{"compound": "SrRuSi3", "space_group": "I4mm", "method": "AM05", "density of states within about 0.4 eV of the Fermi level [states/eV per atom]": 0.504}
{"compound": "Ba2AuSb", "system": "(110) thin film, about 12 Å thick (on the ordered crystal's own axes), with Bi for the outermost Sb", "method": "sX-LDA", "calculated band gap [eV]": 0.4}
{"compound": "Sc2MoAl3", "space_group": "R-3m", "method": "DFT-PBEsol", "density of states within about 0.4 eV of the Fermi level [states/eV per atom]": 0.742}
{"compound": "Ag2CdGeS4(100) surface", "space_group": "I-42m", "system": "11.2 Å film", "method": "PET-MAD-S 1.6 (machine-learned potential)", "surface energy [J/m²]": 0.7}
{"compound": "rock-salt lead monotelluride(110) surface", "system": "13.7 Å film", "expt.": "PbTe (cubic, Fm-3m): electron affinity = 4.6 eV (298 K)", "method": "PBE0@PBE", "electron affinity [eV]": 3.5}
{"compound": "ScZr4N5", "system": "(110) thin film, about 10 Å thick ({210} on the underlying cubic axes)", "method": "DFT-PBEsol", "density of states within about 0.2 eV of the Fermi level [states/eV per atom]": 0.347}
{"compound": "Na3Sr3La3OF17", "space_group": "P1", "method": "DFT (r2SCAN)", "largest spin moment on one atom [μB]": 0.904}
{"compound": "Ge2Si", "space_group": "C222_1", "system": "neutral germanium on the silicon site, 24-atom cell", "method": "GFN1-xTB (tight binding)", "calculated widest gap near the Fermi level [eV]": 0.727, "calculated gap between filled and empty levels [eV]": 0.727}
{"compound": "Ba4GeTeIBr", "space_group": "P2/m", "method": "SevenNet-l3i5 (machine-learned potential)", "shear modulus (Hill average) [GPa]": 8.66, "Young's modulus (Hill average) [GPa]": 22.51, "highest zone-centre vibration of the computed cell [cm⁻¹]": 104.3, "energy of mixing from Ba4GeTeI2 and Ba4GeTeBr2 in the P2/m structure [meV/atom]": -2.874, "Poisson's ratio (Hill average)": 0.300, "longitudinal speed of sound in a polycrystal [km/s]": 2.579}
{"compound": "ZrAuZn2(110) surface", "space_group": "F-43m", "system": "11.4 Å film", "method": "hybrid DFT (HSE06)", "work function [eV]": 4.3}
{"compound": "FrZnAs", "space_group": "P-6m2", "system": "(11-20) surface, 6.4 Å film", "method": "DFT-PBEsol", "ionization energy [eV]": 3.5}
{"compound": "In2Al4N3P3", "space_group": "P3m1", "system": "neutral Al vacancy (site 3 of 4), 48-atom cell", "method": "SCAN+rVV10", "remark": "doubtful", "net spin moment of the cell [μB]": 0.334, "largest spin moment on one atom [μB]": 0.031}
{"compound": "In2Ge2O7", "space_group": "Fd-3m", "expt.": "In2Ge2O7 (C2/m): band gap = 4.43 eV", "method": "RS-DDH", "calculated band gap [eV]": 3.5}
{"compound": "NbW2(100) surface", "space_group": "Cmmm", "system": "8.0 Å film", "method": "DFT-PBEsol", "surface energy [J/m²]": 3.9}
{"compound": "Sn3Se4S2", "space_group": "Cm", "method": "r2SCAN+D3(BJ)", "hole mass (harmonic mean over directions) [m_e]": 0.573, "energy of mixing from SnS2 and SnSe2 in the R-3m structure [meV/atom]": 7.881}
{"compound": "γ-SrRh2As2(100) surface", "system": "8.1 Å film", "method": "hybrid DFT (HSE06)", "density of states within about 0.2 eV of the Fermi level [states/eV per atom]": 0.212}
{"compound": "Ca2Ni3O8(110) surface", "space_group": "C2/m", "system": "15.0 Å film", "method": "hybrid DFT (HSE06)", "electron affinity [eV]": 4.4}
{"compound": "InSiTe3", "space_group": "P-31m", "system": "two-dimensional (2D) nanosheet, 1 layer", "method": "PBEsol+D3", "electron effective mass [electron masses]": 0.28}
{"compound": "ordered Rb0.8K0.2I(001) surface", "space_group": "I4/mmm", "system": "18.1 Å film", "method": "hybrid DFT (HSE06)", "electron affinity [eV]": 1.5}
{"compound": "ScIrRh6", "space_group": "Fm-3m", "system": "lutetium on the scandium site, 1 in 4", "method": "optB88-vdW", "density of states within about 0.4 eV of the Fermi level [states/eV per atom]": 0.933}
{"compound": "Bi2SO6", "space_group": "C2/c", "method": "DD-RSH-CAM+SOC", "calculated widest gap near the Fermi level [eV]": 4.272, "calculated gap between filled and empty levels [eV]": 4.272}
{"compound": "ordered Mg0.75Hg0.25Te0.75Se0.25", "space_group": "R3m", "method": "mBEEF", "volume [Å³ per atom]": 32}
{"compound": "HfPt2S3Se3", "space_group": "Cm", "method": "r2SCAN+D3(BJ)", "electron effective mass [electron masses]": 0.47}
{"compound": "MgPd2As(001) surface", "space_group": "Pnma", "system": "14.0 Å film", "method": "DFT-PBEsol", "calculated band gap [eV]": 0.0}
{"compound": "TiPd8(001) surface", "space_group": "I4/mmm", "system": "7.7 Å film", "method": "MS-PBEl", "work function [eV]": 4.6}
{"compound": "ordered Cd0.5Hg0.5Te", "space_group": "P2_1/c", "system": "two-dimensional (2D) nanosheet, 3 layers", "method": "LDA (VWN)", "calculated smallest direct gap [eV]": 0.679}
{"compound": "TiRuSi", "space_group": "Pnma", "system": "(010) surface, 5.9 Å film", "method": "mTASK", "work function [eV]": 4.0}
{"compound": "FeCo3Ni2(11-20) surface", "space_group": "P3m1", "system": "3.7 Å film", "method": "DFT (r2SCAN)", "surface energy [J/m²]": 2.5}
{"compound": "Mn5ZnGa4(101) surface", "space_group": "P4/mmm", "system": "7.9 Å film", "method": "hybrid DFT (HSE06)", "magnetic moment [μB per atom]": 2.0}
{"compound": "Pt4AuCu(110) surface", "space_group": "P4/mmm", "system": "5.9 Å film", "method": "vdW-DF3-opt2", "remark": "doubtful: it includes the strain energy of another functional's geometry", "surface energy [J/m²]": 2.1}
{"compound": "Ba3Mg2Al7", "space_group": "R-3m", "system": "cadmium on the aluminum site (6-fold site), 1 in 28", "method": "r2SCAN+SOC", "substitution energy [eV]": 0.0}
{"compound": "ZrTi4Ir", "space_group": "C2/m", "system": "(010) surface, 9.0 Å film", "method": "HSE12", "density of states within about 0.2 eV of the Fermi level [states/eV per atom]": 0.497}